r²SCAN gives C11H9O10 in P-3, no. 147 a formation energy from the elements of -0.74 eV/atom.
r2SCAN+rVV10 predicts that BaB4N4Te in P21/m, no. 11 has a formation energy from the elements of -1.49 eV/atom.